Computed values

* amorphous InGaZnO4 of low density (4.75 g/cm³), Zn atom (bonded to 3 O; 3.38 Å from the defect) at an O vacancy holding one H (charge -1; as H on metal; the missing O was bonded to 3 In; nearest metals In at 2.0 Å, In at 2.2 Å, In at 2.3 Å, Ga at 3.2 Å and Zn at 3.6 Å): LAK on r2SCAN geometries (remark: such values missed their lab check; a learned potential made the glass; it may ionize in a larger cell; metals trap two of the electrons, and in HSE06 such forms are almost never as stable as charge +1) C_Q(⁶⁷Zn) 51.6 MHz